Relaxed structures from a DFT study of Zr substituting for Co at the coincidence interface of Si-terminated CoSi2(111) with Ta-terminated WC-type TaN(0001)

They can include metastable forms and reference structures, such as a clean host or a free molecule. Learned potentials proposed many of the starting structures, and made any amorphous part.

A periodic cell (Co34N36Si70Ta48Zr), relaxed in r2SCAN with the first 45 atoms held:
189
Lattice="9.3964 3.255 0 -7.5171 6.51 0 -0.1639 0.9145 26.5371" pbc="T T T"
Si 1.687 0.742 0.128
Si -0.131 4.011 0.103
Si 3.576 4.045 0.129
Si 7.318 3.988 0.099
Si -3.946 4.058 0.101
Si -2.024 7.272 0.135
Si 1.707 7.274 0.096
N 1.868 2.199 21.622
N -0.972 2.737 21.575
N 6.531 3.838 21.599
N 3.727 4.382 21.619
N 0.939 4.903 21.608
N -1.88 5.462 21.583
N -4.708 6.033 21.604
N 5.61 6.568 21.572
N -2.832 8.194 21.626
N 2.803 7.103 21.67
N -0.011 7.632 21.677
N 1.852 9.805 21.669
Ta 0.573 3.221 23.025
Ta 5.259 4.99 23.018
Ta -3.072 6.56 23.031
Ta -2.212 3.837 23.082
Ta 8.086 4.396 23.073
Ta 2.438 5.461 23.113
Ta -0.325 5.97 23.085
Ta -5.94 7.055 23.11
Ta 4.397 7.661 23.074
Ta -1.253 8.77 23.114
Ta 3.425 2.756 23.169
Ta 1.547 8.18 23.328
Si 5.187 3.729 25.204
Si 1.699 3.808 25.207
Si 3.328 7.011 25.234
Si -0.369 7.232 25.238
Si -4.138 7.261 25.209
Si 1.672 10.322 25.232
Si -2.219 3.852 25.54
Co -0.35 2.758 25.626
Co -2.204 6.015 25.647
Co 5.301 6.028 25.629
Co -5.937 5.936 25.697
Co 1.456 6.027 25.702
Co -0.284 9.345 25.703
Co 3.421 2.764 26.134
Si -0.148 1.785 1.56
Si 1.73 5.05 1.574
Si -2.007 5.051 1.562
Si 5.496 5.054 1.559
Si -0.135 8.307 1.575
Si 3.611 8.298 1.572
Si 3.624 1.764 1.784
Co -0.134 3.948 2.325
Co -3.889 3.955 2.316
Co 7.381 3.958 2.326
Co 1.738 7.205 2.334
Co 3.629 3.982 2.357
Co -5.817 7.184 2.365
Co -1.974 7.184 2.375
Si -2.008 2.864 3.096
Si 1.742 2.858 3.117
Si 5.525 2.86 3.129
Si -3.89 6.097 3.117
Si -0.106 6.09 3.144
Si 3.632 6.142 3.095
Si 1.723 9.348 3.151
Si -3.849 3.868 4.616
Si -0.087 3.88 4.628
Si 7.429 3.867 4.625
Si 1.778 7.13 4.64
Si 3.681 3.857 4.651
Si -5.756 7.107 4.655
Si -1.965 7.108 4.664
Co -1.959 2.777 5.369
Co 1.796 2.77 5.387
Co 5.584 2.763 5.412
Co -3.861 6.021 5.386
Co -0.08 6.034 5.442
Co 3.667 6.033 5.362
Co 1.763 9.273 5.456
Si -0.082 1.694 6.13
Si 3.685 1.678 6.107
Si -1.969 4.934 6.144
Si 1.811 4.932 6.147
Si 5.559 4.943 6.11
Si -0.083 8.171 6.246
Si 3.671 8.179 6.162
Si -1.928 2.727 7.635
Si 1.861 2.704 7.647
Si 3.723 5.956 7.623
Si 5.618 2.718 7.673
Si -3.818 5.933 7.652
Si -0.05 5.964 7.703
Si 1.815 9.173 7.721
Co -0.044 1.62 8.432
Co 5.594 4.921 8.403
Co -3.741 8.117 8.384
Co -1.958 4.855 8.452
Co 1.887 4.871 8.453
Co 3.722 8.066 8.488
Co -0.07 8.096 8.673
Si -0.043 3.805 9.024
Si -5.673 7.022 9.026
Si 7.441 3.816 9.105
Si 3.778 3.765 9.163
Si 1.912 6.971 9.244
Si -3.79 3.792 9.258
Si -1.972 6.933 9.279
Si -3.861 8.058 10.528
Si 5.6 4.948 10.641
Si -0.251 1.203 10.68
Si -1.817 4.61 10.719
Si 2.018 4.71 10.708
Si 0.03 7.294 10.725
Si 3.755 8.007 10.755
Co 0.174 3.349 11.179
Co -5.676 7.036 11.244
Co 3.953 3.651 11.564
Zr 7.017 3.045 11.784
Co -3.699 3.698 11.784
Co -1.712 6.544 11.868
Co 1.895 6.898 11.896
Si -1.739 2.48 12.191
Si 3.822 5.835 12.195
Si -3.976 5.92 12.208
Si 1.981 2.518 12.265
Si 0.206 5.227 12.252
Si 2.15 9.22 12.274
Si -2.74 8.376 12.577
Ta 0.528 3.355 14.308
Ta -2.26 3.924 14.327
Ta 5.276 4.953 14.265
Ta -5.948 7.129 14.284
Ta 4.334 7.663 14.271
Ta 3.384 2.834 14.441
Ta 8.105 4.404 14.397
Ta 2.408 5.507 14.361
Ta 1.475 8.211 14.437
Ta -0.391 6.117 14.456
Ta -3.145 6.631 14.478
Ta -1.264 8.769 14.517
N 1.822 2.253 15.815
N -1.004 2.803 15.808
N 3.728 4.452 15.833
N 0.879 4.958 15.841
N -4.749 6.032 15.817
N 5.592 6.593 15.766
N 2.774 7.109 15.832
N 1.86 9.839 15.834
N 6.544 3.897 15.864
N -1.921 5.509 15.895
N -0.032 7.688 15.939
N -2.872 8.234 15.913
Ta 3.401 2.791 17.299
Ta 0.585 3.325 17.263
Ta -2.234 3.869 17.264
Ta 8.111 4.417 17.279
Ta 5.287 4.963 17.258
Ta 2.47 5.497 17.281
Ta -0.349 6.037 17.316
Ta -3.176 6.582 17.31
Ta -5.991 7.122 17.266
Ta 4.345 7.664 17.253
Ta 1.541 8.21 17.315
Ta -1.291 8.761 17.335
N 1.845 2.228 18.727
N -0.974 2.774 18.717
N 6.546 3.87 18.733
N 3.723 4.409 18.73
N 0.912 4.941 18.731
N -1.908 5.482 18.737
N -4.738 6.028 18.724
N 5.6 6.577 18.71
N 2.79 7.117 18.742
N 1.851 9.826 18.744
N -0.02 7.659 18.768
N -2.855 8.206 18.753
Ta 3.417 2.767 20.198
Ta 0.603 3.303 20.164
Ta -2.219 3.849 20.16
Ta 8.114 4.386 20.18
Ta 5.293 4.938 20.161
Ta 2.482 5.482 20.193
Ta -0.328 6.019 20.196
Ta -3.157 6.566 20.177
Ta -5.98 7.104 20.19
Ta 4.355 7.656 20.176
Ta 1.543 8.19 20.243
Ta -1.276 8.732 20.207

A periodic cell (Co34N36Si70Ta48Zr), relaxed in r2SCAN with the first 45 atoms held:
189
Lattice="9.3964 3.255 0 -7.5171 6.51 0 -0.1639 0.9145 26.5371" pbc="T T T"
Si 1.687 0.742 0.128
Si -0.131 4.011 0.103
Si 3.576 4.045 0.129
Si 7.318 3.988 0.099
Si -3.946 4.058 0.101
Si -2.024 7.272 0.135
Si 1.707 7.274 0.096
N 1.868 2.199 21.622
N -0.972 2.737 21.575
N 6.531 3.838 21.599
N 3.727 4.382 21.619
N 0.939 4.903 21.608
N -1.88 5.462 21.583
N -4.708 6.033 21.604
N 5.61 6.568 21.572
N -2.832 8.194 21.626
N 2.803 7.103 21.67
N -0.011 7.632 21.677
N 1.852 9.805 21.669
Ta 0.573 3.221 23.025
Ta 5.259 4.99 23.018
Ta -3.072 6.56 23.031
Ta -2.212 3.837 23.082
Ta 8.086 4.396 23.073
Ta 2.438 5.461 23.113
Ta -0.325 5.97 23.085
Ta -5.94 7.055 23.11
Ta 4.397 7.661 23.074
Ta -1.253 8.77 23.114
Ta 3.425 2.756 23.169
Ta 1.547 8.18 23.328
Si 5.187 3.729 25.204
Si 1.699 3.808 25.207
Si 3.328 7.011 25.234
Si -0.369 7.232 25.238
Si -4.138 7.261 25.209
Si 1.672 10.322 25.232
Si -2.219 3.852 25.54
Co -0.35 2.758 25.626
Co -2.204 6.015 25.647
Co 5.301 6.028 25.629
Co -5.937 5.936 25.697
Co 1.456 6.027 25.702
Co -0.284 9.345 25.703
Co 3.421 2.764 26.134
Si -0.18 1.884 1.56
Si -5.817 5.139 1.57
Si -2.046 5.148 1.566
Si 1.693 5.151 1.572
Si 5.453 5.163 1.555
Si -0.174 8.41 1.574
Si 3.584 1.903 1.781
Co -3.932 4.077 2.324
Co -0.179 4.064 2.331
Co 7.331 4.085 2.323
Co 1.695 7.325 2.328
Co 1.672 0.795 2.359
Co 3.581 4.111 2.357
Co -2.023 7.305 2.369
Si -2.062 3.003 3.118
Si 1.693 2.998 3.117
Si 5.468 3.002 3.113
Si -3.933 6.242 3.14
Si -0.157 6.231 3.137
Si 3.58 6.277 3.105
Si 1.67 9.494 3.11
Si 1.701 0.872 4.65
Si -3.946 4.14 4.623
Si -0.186 4.133 4.635
Si 3.572 4.138 4.642
Si 7.32 4.152 4.626
Si 1.673 7.385 4.631
Si -2.065 7.385 4.658
Co -2.075 3.082 5.408
Co 1.702 3.051 5.39
Co 5.451 3.053 5.385
Co -3.932 6.306 5.434
Co -0.198 6.301 5.434
Co 3.563 6.316 5.369
Co 1.675 9.571 5.379
Si -0.192 1.983 6.103
Si 1.694 5.227 6.149
Si 5.44 5.238 6.121
Si 3.555 8.484 6.092
Si 3.575 1.98 6.167
Si -2.063 5.24 6.228
Si -0.194 8.493 6.155
Si 5.431 3.126 7.639
Si 3.534 6.36 7.633
Si 1.655 9.648 7.65
Si -2.125 3.131 7.674
Si 1.698 3.117 7.657
Si -3.911 6.386 7.701
Si -0.195 6.366 7.701
Co -0.24 2.095 8.383
Co -5.829 5.294 8.356
Co 5.377 5.267 8.418
Co 3.588 2.065 8.494
Co 1.7 5.274 8.461
Co -0.233 8.572 8.466
Co -2.063 5.277 8.635
Si 1.668 0.951 9.036
Si -4.008 4.179 9.103
Si 1.688 7.473 9.059
Si 7.283 4.255 9.159
Si -2.082 7.547 9.238
Si -0.11 4.22 9.264
Si 3.517 4.199 9.266
Si -0.189 2.039 10.54
Si -5.565 5.297 10.626
Si 5.285 5.226 10.653
Si 1.764 5.455 10.732
Si -1.502 5.72 10.705
Si -0.22 8.737 10.717
Si 3.555 2.084 10.759
Co 1.82 7.771 11.248
Co -5.943 7.46 11.252
Co 7.219 4.425 11.532
Zr -3.219 4.167 11.806
Co 3.497 4.283 11.802
Co 0.001 4.55 11.843
Co -2.114 7.494 11.933
Si 1.685 2.981 12.206
Si 5.401 3.204 12.197
Si 3.563 6.581 12.184
Si -4.284 6.583 12.275
Si 0.161 6.872 12.263
Si 1.663 9.793 12.256
Si -1.111 2.781 12.582
Ta 3.462 2.73 14.274
Ta 5.326 4.893 14.267
Ta 2.474 5.406 14.31
Ta -5.965 7.111 14.29
Ta 1.575 8.101 14.319
Ta 8.116 4.315 14.428
Ta -0.369 5.915 14.448
Ta -3.107 6.481 14.443
Ta 4.39 7.621 14.404
Ta -1.23 8.636 14.38
Ta 0.581 3.274 14.478
Ta -2.225 3.822 14.523
N 1.888 2.186 15.821
N 6.534 3.801 15.83
N 3.744 4.351 15.765
N -4.719 6.003 15.837
N 2.807 7.04 15.815
N 0.004 7.589 15.85
N -2.81 8.16 15.838
N 1.873 9.762 15.818
N -0.955 2.701 15.909
N 0.926 4.893 15.891
N -1.906 5.435 15.935
N 5.6 6.519 15.868
Ta 3.436 2.732 17.257
Ta 0.618 3.267 17.31
Ta -2.215 3.807 17.327
Ta 8.127 4.345 17.296
Ta 5.301 4.895 17.258
Ta 2.494 5.441 17.271
Ta -0.322 5.987 17.316
Ta -3.154 6.538 17.303
Ta -5.965 7.07 17.269
Ta 4.359 7.613 17.284
Ta 1.555 8.151 17.282
Ta -1.265 8.698 17.285
N 1.874 2.188 18.729
N -0.956 2.725 18.744
N 6.554 3.818 18.727
N 3.739 4.362 18.719
N 0.933 4.909 18.74
N -1.892 5.455 18.748
N -4.722 5.997 18.73
N 5.608 6.533 18.73
N 2.796 7.079 18.74
N -0.007 7.624 18.75
N -2.836 8.174 18.732
N 1.864 9.78 18.741
Ta 3.428 2.747 20.188
Ta 0.615 3.282 20.175
Ta -2.212 3.829 20.175
Ta 8.121 4.361 20.185
Ta 5.299 4.913 20.161
Ta 2.491 5.461 20.191
Ta -0.319 6.002 20.196
Ta -3.149 6.55 20.175
Ta -5.972 7.085 20.191
Ta 4.359 7.637 20.182
Ta 1.549 8.17 20.236
Ta -1.269 8.711 20.195

A periodic cell (Co34N36Si70Ta48Zr), relaxed in r2SCAN with the first 45 atoms held:
189
Lattice="9.3964 3.255 0 -7.5171 6.51 0 -0.1639 0.9145 26.5371" pbc="T T T"
Si 1.687 0.742 0.128
Si -0.131 4.011 0.103
Si 3.576 4.045 0.129
Si 7.318 3.988 0.099
Si -3.946 4.058 0.101
Si -2.024 7.272 0.135
Si 1.707 7.274 0.096
N 1.868 2.199 21.622
N -0.972 2.737 21.575
N 6.531 3.838 21.599
N 3.727 4.382 21.619
N 0.939 4.903 21.608
N -1.88 5.462 21.583
N -4.708 6.033 21.604
N 5.61 6.568 21.572
N -2.832 8.194 21.626
N 2.803 7.103 21.67
N -0.011 7.632 21.677
N 1.852 9.805 21.669
Ta 0.573 3.221 23.025
Ta 5.259 4.99 23.018
Ta -3.072 6.56 23.031
Ta -2.212 3.837 23.082
Ta 8.086 4.396 23.073
Ta 2.438 5.461 23.113
Ta -0.325 5.97 23.085
Ta -5.94 7.055 23.11
Ta 4.397 7.661 23.074
Ta -1.253 8.77 23.114
Ta 3.425 2.756 23.169
Ta 1.547 8.18 23.328
Si 5.187 3.729 25.204
Si 1.699 3.808 25.207
Si 3.328 7.011 25.234
Si -0.369 7.232 25.238
Si -4.138 7.261 25.209
Si 1.672 10.322 25.232
Si -2.219 3.852 25.54
Co -0.35 2.758 25.626
Co -2.204 6.015 25.647
Co 5.301 6.028 25.629
Co -5.937 5.936 25.697
Co 1.456 6.027 25.702
Co -0.284 9.345 25.703
Co 3.421 2.764 26.134
Si -0.086 1.877 1.57
Si -5.714 5.136 1.582
Si -1.942 5.137 1.572
Si 1.794 5.144 1.584
Si 5.554 5.147 1.568
Si -0.072 8.398 1.579
Si 3.728 1.904 1.792
Co -0.06 4.046 2.342
Co -3.815 4.063 2.333
Co 7.451 4.06 2.334
Co 1.821 7.316 2.341
Co 1.798 0.802 2.353
Co 3.699 4.104 2.382
Co -1.895 7.291 2.381
Si -1.93 2.974 3.122
Si -3.802 6.228 3.126
Si -0.014 6.212 3.138
Si 3.721 6.265 3.146
Si 1.816 9.484 3.129
Si 1.836 2.987 3.159
Si 5.608 2.987 3.154
Si -3.697 4.109 4.642
Si 7.58 4.098 4.645
Si 1.949 0.87 4.655
Si 0.073 4.093 4.652
Si 3.834 4.121 4.682
Si -1.794 7.353 4.672
Si 1.942 7.362 4.652
Co -1.809 3.02 5.406
Co 5.719 3.011 5.442
Co -3.686 6.295 5.398
Co 0.094 6.26 5.424
Co 3.834 6.301 5.436
Co 1.974 9.541 5.413
Co 1.977 3.032 5.459
Si 0.084 1.955 6.153
Si 3.861 1.958 6.235
Si -5.538 5.202 6.203
Si -1.788 5.193 6.162
Si 1.986 5.205 6.215
Si 5.723 5.194 6.168
Si 0.108 8.444 6.16
Si -3.582 6.327 7.604
Si 5.837 3.027 7.719
Si -1.691 3.074 7.687
Si 2.119 3.126 7.737
Si 0.204 6.281 7.696
Si 3.935 6.323 7.71
Si 2.097 9.594 7.682
Co -1.709 5.257 8.443
Co 0.239 2.059 8.47
Co 5.802 5.186 8.478
Co 0.296 8.475 8.466
Co 3.987 1.964 8.635
Co -5.393 5.245 8.56
Co 2.095 5.257 8.56
Si 7.742 4.159 9.088
Si -5.486 7.45 9.06
Si -3.511 3.991 9.191
Si -1.449 7.458 9.223
Si 3.962 4.168 9.309
Si 0.135 4.261 9.335
Si 2.126 7.412 9.278
Zr -3.331 6.258 10.375
Si 0.324 2.182 10.704
Si -5.468 5.092 10.819
Si 2.142 5.29 10.809
Si 5.943 5.268 10.764
Si 0.306 8.556 10.752
Si 4.236 2.222 10.906
Co 7.943 4.219 11.296
Co 4.016 4.17 11.81
Co 0.304 4.314 11.832
Co 2.255 7.485 11.793
Co -3.504 4.039 11.945
Co -1.526 7.603 11.966
Si 2.075 3.109 12.206
Si 4.023 6.255 12.22
Si 0.419 6.541 12.171
Si -4.945 7.235 12.181
Si -1.473 2.891 12.256
Si 6.148 3.347 12.289
Si -1.716 5.343 12.294
Si 2.085 9.688 12.307
Ta 2.383 5.431 14.201
Ta 8.042 4.335 14.286
Ta 5.217 4.906 14.297
Ta -3.235 6.524 14.293
Ta 3.382 2.726 14.367
Ta 0.498 3.281 14.376
Ta -2.326 3.83 14.438
Ta -0.431 5.964 14.44
Ta -6.04 7.1 14.448
Ta 4.268 7.668 14.353
Ta 1.467 8.123 14.365
Ta -1.348 8.631 14.456
N 1.806 2.218 15.841
N -1.033 2.723 15.834
N 6.487 3.82 15.804
N 3.681 4.37 15.771
N 0.866 4.887 15.826
N -4.778 6 15.846
N 5.526 6.545 15.826
N 2.729 7.064 15.797
N 1.783 9.773 15.829
N -1.984 5.451 15.861
N -0.07 7.604 15.883
N -2.908 8.144 15.858
Ta 2.44 5.45 17.245
Ta 3.378 2.743 17.274
Ta 0.559 3.279 17.276
Ta -2.267 3.82 17.284
Ta 8.071 4.362 17.264
Ta 5.253 4.911 17.25
Ta -0.377 5.99 17.299
Ta -3.204 6.54 17.279
Ta -6.023 7.081 17.294
Ta 4.31 7.621 17.27
Ta 1.497 8.16 17.292
Ta -1.321 8.707 17.297
N 1.83 2.2 18.73
N -0.996 2.735 18.718
N 6.522 3.83 18.717
N 3.7 4.374 18.712
N 0.896 4.913 18.72
N -1.931 5.457 18.727
N -4.755 5.998 18.725
N 5.574 6.542 18.715
N 2.762 7.083 18.731
N -0.045 7.627 18.75
N -2.875 8.174 18.732
N 1.821 9.789 18.739
Ta 3.409 2.75 20.19
Ta 0.593 3.287 20.165
Ta -2.231 3.833 20.162
Ta 8.1 4.368 20.177
Ta 5.28 4.918 20.156
Ta 2.471 5.464 20.183
Ta -0.339 6.003 20.188
Ta -3.167 6.551 20.17
Ta -5.992 7.088 20.193
Ta 4.341 7.638 20.178
Ta 1.53 8.173 20.236
Ta -1.288 8.715 20.195

A periodic cell (Co35N36Si70Ta48), relaxed in r2SCAN with the first 45 atoms held:
189
Lattice="9.3964 3.255 0 -7.5171 6.51 0 -0.1639 0.9145 26.5371" pbc="T T T"
Si 1.687 0.742 0.128
Si -0.131 4.011 0.103
Si 3.576 4.045 0.129
Si 7.318 3.988 0.099
Si -3.946 4.058 0.101
Si -2.024 7.272 0.135
Si 1.707 7.274 0.096
N 1.868 2.199 21.622
N -0.972 2.737 21.575
N 6.531 3.838 21.599
N 3.727 4.382 21.619
N 0.939 4.903 21.608
N -1.88 5.462 21.583
N -4.708 6.033 21.604
N 5.61 6.568 21.572
N -2.832 8.194 21.626
N 2.803 7.103 21.67
N -0.011 7.632 21.677
N 1.852 9.805 21.669
Ta 0.573 3.221 23.025
Ta 5.259 4.99 23.018
Ta -3.072 6.56 23.031
Ta -2.212 3.837 23.082
Ta 8.086 4.396 23.073
Ta 2.438 5.461 23.113
Ta -0.325 5.97 23.085
Ta -5.94 7.055 23.11
Ta 4.397 7.661 23.074
Ta -1.253 8.77 23.114
Ta 3.425 2.756 23.169
Ta 1.547 8.18 23.328
Si 5.187 3.729 25.204
Si 1.699 3.808 25.207
Si 3.328 7.011 25.234
Si -0.369 7.232 25.238
Si -4.138 7.261 25.209
Si 1.672 10.322 25.232
Si -2.219 3.852 25.54
Co -0.35 2.758 25.626
Co -2.204 6.015 25.647
Co 5.301 6.028 25.629
Co -5.937 5.936 25.697
Co 1.456 6.027 25.702
Co -0.284 9.345 25.703
Co 3.421 2.764 26.134
Si -0.151 1.888 1.572
Si -5.78 5.142 1.584
Si -2.01 5.147 1.573
Si 1.724 5.158 1.583
Si 5.487 5.159 1.57
Si -0.137 8.414 1.582
Si 3.629 1.92 1.791
Co -3.886 4.072 2.343
Co -0.142 4.063 2.344
Co 7.371 4.082 2.34
Co 1.74 7.336 2.347
Co 1.715 0.807 2.368
Co 3.612 4.123 2.382
Co -1.98 7.312 2.376
Si 5.508 3.011 3.142
Si -3.888 6.245 3.128
Si -0.11 6.234 3.146
Si -2.013 2.997 3.165
Si 1.735 3.006 3.169
Si 3.627 6.286 3.155
Si 1.719 9.507 3.155
Si 1.769 0.888 4.669
Si -3.853 4.134 4.656
Si -0.104 4.124 4.655
Si 7.41 4.147 4.656
Si 3.63 4.154 4.682
Si -1.976 7.393 4.669
Si 1.763 7.398 4.657
Co 5.519 3.072 5.42
Co -3.855 6.325 5.4
Co -0.098 6.292 5.438
Co 3.646 6.336 5.442
Co 1.78 9.585 5.448
Co 1.76 3.049 5.474
Co -1.967 3.063 5.474
Si -0.113 8.486 6.133
Si 3.654 1.997 6.211
Si -5.726 5.248 6.181
Si -1.974 5.238 6.215
Si 1.785 5.238 6.206
Si 5.529 5.246 6.189
Si -0.106 1.991 6.26
Si -3.8 6.402 7.624
Si 1.785 3.139 7.75
Si 5.516 3.104 7.694
Si -0.083 6.323 7.724
Si 3.681 6.392 7.72
Si 1.816 9.621 7.707
Si -1.951 3.153 7.761
Co -0.088 8.517 8.41
Co -5.615 5.339 8.519
Co -2.003 5.34 8.52
Co 1.823 5.274 8.526
Co 5.525 5.293 8.491
Co 3.687 2.036 8.577
Co -0.084 2.043 8.683
Si 7.37 4.177 9.022
Si 1.804 0.987 9.091
Si 1.818 7.471 9.118
Si -3.758 4.168 9.286
Si 3.7 4.258 9.322
Si -1.89 7.479 9.297
Si -0.122 4.342 9.403
Co -3.848 6.503 10.164
Si -0.108 8.626 10.648
Si 3.774 8.424 10.722
Si 3.75 2.272 10.806
Si 1.858 5.409 10.801
Si 5.679 5.396 10.761
Si 0.216 2.36 10.865
Co 7.824 4.29 11.184
Co 1.858 7.653 11.345
Co -3.773 4.271 11.848
Co 3.861 4.327 11.831
Co -2.128 7.71 11.885
Co 0.088 4.48 11.982
Si -1.759 2.968 12.15
Si 1.945 3.183 12.222
Si 5.962 3.417 12.227
Si -1.931 5.486 12.23
Si 3.644 6.505 12.225
Si 0.094 6.856 12.244
Si 2.028 9.716 12.25
Si -4.527 6.714 12.286
Ta 8.056 4.332 14.239
Ta 3.443 2.689 14.293
Ta 5.253 4.907 14.301
Ta 2.465 5.385 14.282
Ta 1.538 8.091 14.313
Ta 0.546 3.244 14.4
Ta -2.253 3.836 14.408
Ta -3.145 6.511 14.407
Ta -5.994 7.081 14.381
Ta 4.369 7.641 14.403
Ta -1.273 8.623 14.406
Ta -0.367 5.917 14.466
N 1.859 2.199 15.818
N -0.996 2.702 15.831
N 6.528 3.806 15.779
N 3.724 4.343 15.771
N 0.909 4.866 15.85
N 5.585 6.529 15.845
N 2.793 7.04 15.799
N 1.829 9.764 15.784
N -1.921 5.439 15.893
N -4.739 5.997 15.86
N -0.014 7.591 15.854
N -2.839 8.146 15.852
Ta 8.107 4.348 17.247
Ta 5.29 4.896 17.248
Ta 3.416 2.731 17.26
Ta 0.595 3.263 17.276
Ta -2.231 3.807 17.285
Ta 2.476 5.438 17.257
Ta -0.337 5.982 17.306
Ta -3.167 6.533 17.297
Ta -5.99 7.072 17.274
Ta 4.346 7.613 17.281
Ta 1.537 8.151 17.272
Ta -1.279 8.699 17.281
N 1.856 2.191 18.723
N -0.972 2.724 18.715
N 6.549 3.82 18.712
N 3.727 4.362 18.712
N 0.922 4.904 18.725
N -1.904 5.449 18.733
N -4.733 5.995 18.727
N 5.603 6.533 18.717
N 2.785 7.078 18.732
N -0.018 7.623 18.744
N -2.847 8.171 18.729
N 1.846 9.782 18.727
Ta 3.422 2.746 20.187
Ta 0.606 3.282 20.165
Ta -2.217 3.828 20.163
Ta 8.114 4.362 20.171
Ta 5.294 4.913 20.155
Ta 2.485 5.46 20.185
Ta -0.325 6 20.189
Ta -3.154 6.548 20.172
Ta -5.98 7.084 20.188
Ta 4.354 7.635 20.179
Ta 1.543 8.17 20.231
Ta -1.274 8.711 20.191

A slab (Co34N36Si70Ta48Zr), relaxed in r2SCAN with the first 45 atoms held:
189
Lattice="9.3964 3.255 0 -7.5171 6.51 0 0 0 37.41" pbc="T T F"
N -0.974 2.744 13.722
N -3.788 3.32 13.722
N 6.529 3.841 13.749
N 0.934 4.908 13.749
N -1.882 5.469 13.722
N -4.71 6.039 13.749
N -0.03 0.044 13.817
N 4.682 1.687 13.768
N 1.865 2.205 13.768
N 3.722 4.386 13.768
N 2.799 7.108 13.817
N -0.016 7.635 13.817
Ta -1.312 1.146 15.223
Ta 0.571 3.227 15.17
Ta -2.215 3.844 15.227
Ta -5.002 4.412 15.223
Ta 5.255 4.995 15.17
Ta -0.329 5.974 15.223
Ta -3.073 6.565 15.17
Ta 1.574 0.55 15.258
Ta 6.261 2.263 15.258
Ta 3.423 2.759 15.314
Ta 2.434 5.465 15.258
Ta 1.544 8.184 15.473
Si -0.207 0.553 17.38
Si 5.188 3.728 17.352
Si 1.702 3.803 17.352
Si 3.328 7.006 17.38
Si -0.368 7.228 17.38
Si -4.138 7.257 17.352
Si -2.215 3.844 17.686
Co -0.345 2.753 17.779
Co 7.234 2.831 17.846
Co -5.937 5.933 17.846
Co -2.204 6.009 17.779
Co 1.456 6.023 17.846
Co 5.302 6.026 17.779
Co 3.423 2.759 18.279
Si 1.526 1.652 18.813
Si -0.294 4.922 18.784
Si 7.155 4.897 18.784
Si -4.108 4.968 18.784
Si 3.413 4.956 18.813
Si -2.187 8.18 18.813
Si 1.544 8.184 18.778
Zr -0.629 4.393 4.305
Ta 1.548 0.592 6.493
Ta -1.274 1.138 6.475
Ta 6.248 2.217 6.493
Ta 3.421 2.755 6.491
Ta 0.633 3.277 6.545
Ta -2.248 3.833 6.54
Ta -5.034 4.381 6.491
Ta 5.299 4.934 6.489
Ta 2.476 5.47 6.475
Ta -0.327 6.053 6.547
Ta -3.148 6.552 6.473
Ta 1.538 8.187 6.498
N -0.021 0.044 7.971
N 4.677 1.677 7.966
N 1.878 2.199 7.993
N -0.963 2.751 7.981
N 6.554 3.843 7.966
N 3.736 4.386 7.966
N 0.925 4.933 7.984
N -1.906 5.477 7.981
N -4.722 6.015 7.966
N 5.59 6.549 7.989
N 2.795 7.102 7.971
N -0.015 7.669 7.997
Ta 1.544 0.587 9.411
Ta -1.275 1.13 9.405
Ta 6.242 2.219 9.411
Ta 3.426 2.759 9.408
Ta 0.607 3.3 9.415
Ta -2.217 3.844 9.411
Ta -5.038 4.389 9.408
Ta 5.3 4.928 9.403
Ta 2.484 5.473 9.408
Ta -0.333 6.018 9.42
Ta -3.154 6.558 9.4
Ta 1.546 8.187 9.422
N -0.024 0.042 10.878
N 4.678 1.678 10.864
N 1.862 2.212 10.867
N -0.964 2.753 10.86
N -3.786 3.305 10.859
N 6.555 3.842 10.86
N 3.732 4.387 10.864
N 0.922 4.931 10.865
N -1.898 5.473 10.86
N -4.722 6.017 10.86
N 2.793 7.103 10.877
N -0.016 7.646 10.881
Ta 1.541 0.588 12.331
Ta -1.28 1.122 12.32
Ta 6.244 2.214 12.331
Ta 3.423 2.759 12.33
Ta 0.608 3.297 12.306
Ta -2.215 3.844 12.301
Ta -5.039 4.396 12.32
Ta 5.297 4.929 12.304
Ta 2.485 5.475 12.33
Ta -0.325 6.015 12.322
Ta -3.152 6.562 12.303
Ta 1.544 8.184 12.375
Si -0.339 2.749 20.259
Si 7.19 2.763 20.269
Si -5.971 6.006 20.269
Si -2.202 6.014 20.259
Si 1.538 6.019 20.268
Si 5.298 6.024 20.26
Si 3.424 2.76 20.471
Co -4.085 4.933 21.032
Co -0.336 4.921 21.028
Co 7.178 4.934 21.031
Co 1.545 8.185 21.038
Co 1.509 1.653 21.071
Co 3.423 4.972 21.07
Co -2.179 8.163 21.069
Si -0.361 0.578 21.847
Si -2.213 3.844 21.831
Si 1.537 3.847 21.842
Si 5.309 3.849 21.84
Si -4.092 7.091 21.847
Si -0.311 7.08 21.841
Si 3.428 7.129 21.848
Si -0.332 4.927 23.349
Si 1.548 1.673 23.381
Si -4.09 4.928 23.357
Si 3.427 4.935 23.377
Si 7.182 4.932 23.352
Si -2.205 8.182 23.377
Si 1.544 8.189 23.363
Co -0.339 0.595 24.14
Co -2.21 3.843 24.123
Co 1.547 3.847 24.13
Co 5.307 3.844 24.125
Co -4.086 7.094 24.139
Co -0.328 7.091 24.131
Co 3.422 7.106 24.142
Si -0.333 2.761 24.897
Si 3.427 2.757 24.892
Si 7.183 2.756 24.887
Si -5.973 6.018 24.891
Si -2.21 6.008 24.897
Si 1.548 6.013 24.902
Si 5.304 6.015 24.883
Si -0.332 0.603 26.446
Si -2.218 3.844 26.418
Si 1.553 3.833 26.419
Si 5.307 3.841 26.428
Si -4.073 7.09 26.443
Si -0.321 7.101 26.422
Si 3.415 7.091 26.446
Co -0.337 2.782 27.212
Co 3.427 2.756 27.193
Co 7.187 2.752 27.189
Co -5.969 6.014 27.187
Co -2.181 6.005 27.214
Co 1.534 5.992 27.216
Co 5.308 6.013 27.187
Si 1.546 1.664 27.964
Si -4.092 4.935 27.957
Si -0.327 4.925 27.983
Si 3.439 4.924 27.965
Si 7.183 4.916 27.958
Si -2.214 8.188 27.964
Si 1.559 8.18 27.962
Si 3.44 2.748 29.484
Si -0.341 2.802 29.498
Si 7.191 2.767 29.484
Si -5.966 6.011 29.49
Si -2.164 6.005 29.496
Si 1.521 5.977 29.498
Si 5.296 6.006 29.483
Co 1.487 1.689 30.257
Co 3.405 4.942 30.261
Co 7.214 4.939 30.252
Co -4.036 4.97 30.25
Co 1.566 8.116 30.255
Co -2.208 8.151 30.259
Si -0.338 0.512 30.89
Si -2.314 3.78 30.908
Si 1.658 3.775 30.916
Si 5.309 3.841 30.898
Si -4.146 7.141 30.892
Si 3.5 7.127 30.891
Si -0.325 7.22 30.916
